Computed values

With GGA-PBE, we obtain for Al$_{4}$Se$_{3}$Te$_{3}$ [P2/m] a DOS within ~0.2 eV of E$_{F}$ of 0.175 states/eV per atom.